DFT results

We ran r2SCAN+rVV10 on PbCa2Br6 (#12) and found that its formation energy is -1.9 eV/atom. When Mg2NiPt9 (P4/mmm) is calculated with r2SCAN meta-GGA, the formation energy is -0.4 eV/atom. We ran r2SCAN meta-GGA on PbLi2F6 (#162) and found that its formation energy is -2.6 eV/atom. We ran r2SCAN meta-GGA on Ti2Mo (C2/m) and found that its formation energy is 0.0 eV/atom. When Sr3Pd5Al6 (Pmmn) is calculated with r2SCAN meta-GGA, the formation energy is -0.7 eV/atom. When C10H8MnO6 (#15) is calculated with r2SCAN+rVV10, the formation energy is -0.5 eV/atom. When Ta4ThO12 (#139) is calculated with r2SCAN meta-GGA, the formation energy is -3.2 eV/atom. When IrCe6Br10 (#2) is calculated with r2SCAN+U, the formation energy is -2.0 eV/atom. When Cu3V4Te8 (R3m) is calculated with r2SCAN meta-GGA, the formation energy is -0.4 eV/atom. When Nb3Ti2Hf2 (#166) is calculated with r2SCAN meta-GGA, the formation energy is 0.1 eV/atom. When PaPb2Na3Se6 (#12) is calculated with r2SCAN+rVV10, the formation energy is -1.3 eV/atom. When CoAgTlCl4 (#82) is calculated with r2SCAN+U+rVV10, the formation energy is -0.9 eV/atom. We ran r2SCAN meta-GGA on Pt3Ce7 (#186) and found that its formation energy is -0.7 eV/atom. When CaAc2Si2 (P4/mbm) is calculated with r2SCAN meta-GGA, the formation energy is -0.7 eV/atom. When PtPdRhFe (#119) is calculated with r2SCAN meta-GGA, the formation energy is -0.2 eV/atom. When Mg6In3Al (P-3m1) is calculated with r2SCAN meta-GGA, the formation energy is 0.0 eV/atom. We ran r2SCAN meta-GGA on NiCu9Au2 (P-1) and found that its formation energy is 0.0 eV/atom. We ran r2SCAN+rVV10 on Pa2Se4I (Ima2) and found that its formation energy is -1.4 eV/atom. When Rb2KAlAs2 (Ibam) is calculated with r2SCAN+rVV10, the formation energy is -0.7 eV/atom. We ran r2SCAN meta-GGA on Pd6AuSn (P4/mmm) and found that its formation energy is -0.3 eV/atom. We ran r2SCAN meta-GGA on GaZnCu2Ca (#44) and found that its formation energy is -0.2 eV/atom. When PtHfMg (#129) is calculated with r2SCAN meta-GGA, the formation energy is -0.8 eV/atom. We ran r2SCAN meta-GGA on Bi2InPt7P2 (#139) and found that its formation energy is -0.5 eV/atom. When KNp2Br6 (C2/m) is calculated with r2SCAN+rVV10, the formation energy is -1.8 eV/atom. We ran r2SCAN+U on CrCaTlF6 (#74) and found that its formation energy is -3.2 eV/atom. We ran r2SCAN meta-GGA on Pu2CeSr3N6 (#12) and found that its formation energy is -1.3 eV/atom. When Co2Te (Cmcm) is calculated with r2SCAN+rVV10, the formation energy is 0.0 eV/atom. We ran r2SCAN meta-GGA on Ag2Pd5Mn (#139) and found that its formation energy is -0.2 eV/atom. When Bi3AgCa3 (#12) is calculated with r2SCAN+rVV10, the formation energy is -0.7 eV/atom. We ran r2SCAN meta-GGA on UEr2Ca3N6 (#12) and found that its formation energy is -1.7 eV/atom. When IrNiO4 (#109) is calculated with r2SCAN+U, the formation energy is -1.0 eV/atom. When LaAgTe2 (P2/m) is calculated with r2SCAN+rVV10, the formation energy is -1.2 eV/atom.